DFT results

[r²SCAN+D4] monoclinic RbTlCdSe2 in C2/m, P atom occupying a Se lattice site (P_Se) (3-fold site), site fraction 1/12: total spin magnetic moment of the cell = 1 μB, largest single-site spin moment (m_max) = 0.379 μB
[r2SCAN meta-GGA] orthorhombic ordered InAs0.5Sb0.5 in Pmc2_1, neutral Sb vacancy (V_Sb), 32-atom supercell: mean radial displacement of the defect's first coordination shell (positive outward) = -0.133 Å, maximum change in position of a host atom = 0.644 Å
[DFT-LDA] Zr5Ga2C3 in C2/m, Ta substituting for Zr (site 1 of 3), 1 in 15: near-Fermi-level density of states (DOS, window half-width ≈ 0.4 eV) = 0.345 states/eV per atom
[vdW-DF-cx] monoclinic TlCl2Br in Cm, 2D sheet, 1-layer-thick film (remark: doubtful): valence band maximum below the vacuum level = 7.42 eV
[DFT (PBEsol)] triclinic SnSiTe3 in P-1: lattice parameter a = 4.154 Å, length of lattice vector b = 7.716 Å, c = 10.43 Å
[DFT (PBEsol)] orthorhombic Cd2Hg4Zn6Te9Se3 in Fmm2: volume per atom = 29.6 Å³/atom
[r2SCAN meta-GGA] orthorhombic Cs2Li3GaO4 in Ibam, neutral Ga-on-Li antisite defect (Ga_Li) (site 1 of 2), 40-atom supercell: calculated widest gap in the density of states around EF = 2.414 eV, calculated E_gap (HOMO-LUMO) = 2.414 eV
[r2SCAN meta-GGA] orthorhombic La2SeSTe4 in Amm2, 2D sheet, 1-layer-thick film: near-Fermi-level density of states (DOS, window half-width ≈ 0.2 eV) = 0.161 states/eV per atom
[DFT (PBEsol)] rhombohedral Ba2Rh2Zn in R-3m: volume per atom = 31.8 Å³/atom
[SevenNet-l3i5 (machine-learned potential)] orthorhombic MnCo2Ru3 in Amm2: heat of formation = 0.09 eV/atom
[HSE06 hybrid DFT] rhombohedral La8Bi4SbTe3 in R-3m, neutral La vacancy (V_La) (next to 3 Bi and 3 Te), vs. pure elements, 32 atoms/cell (remark: doubtful: it includes the strain energy of another functional's geometry): E_f = 2.77 eV
[HSE06 hybrid DFT] tetragonal Zr5MoRh4(110) surface in P4/mmm, 9.3 Å slab (remark: doubtful: it includes the strain energy of another functional's geometry): surface energy γ = 1.72 J m-2
[PET-OMAD-S+D3(BJ) (machine-learned potential)] tetragonal AgAl2In3Se8 in P-4: B0 = 45 GPa
[DFT (PBEsol)] RuIrCu, (101) film, about 10 Å thick: work function φ = 4.81 eV
[SevenNet-0 (machine-learned potential)] orthorhombic Ba3Al2Ge2(100) surface in Immm, 10.8 Å slab: surface energy γ = 0.51 J m-2
[SevenNet-l3i5 (machine-learned potential)] monoclinic Rb2OsF2Cl4 in C2/m, neutral F vacancy (V_F), vs. pure elements, 36 atoms/cell: E_f = 3.83 eV
[optB86b-vdW] AlB2-type manganese diboride, Be atom occupying a Mn lattice site (Be_Mn), site fraction 1/8: near-Fermi-level density of states (DOS, window half-width ≈ 0.4 eV) = 0.291 states/eV per atom, degree of spin polarisation around EF = 6.80 %, total spin magnetic moment of the cell = 4.13 μB, largest single-site spin moment (m_max) = 2.598 μB
[v2-sregTM] tetragonal Sr4CaZn in P4/mmm: calculated VBM–CBM gap = 0.00 eV
[r2SCAN meta-GGA] MgLa4Ag2Zn in C2/m: volume per atom = 28.3 Å³/atom
[DFT (PBEsol)] BaTiV2O8 in C2/m: shortest interatomic distance d_min = 1.656 Å
[PET-OMAD-S (machine-learned potential)] Ru5Sn7 in I4mm, Si substituting for Sn (site 3 of 3), 1 in 21: energy of substitution = -0.14 eV
[DFT (PBEsol)] IrBiO4, (001) thin film, ~7 Å thick, indexed on the ordered crystal's axes, outermost Bi replaced by Sb: calculated VBM–CBM gap = 0.00 eV
[r²SCAN+SOC] Ca3HfPd4 in P4/mmm, Zr substituting for Hf, 1 in 4: energy of substitution = 0.01 eV
[r²SCAN+SOC] ZrTaAlC in P63mc, (10-10) surface, 13.7 Å film: work function φ = 3.94 eV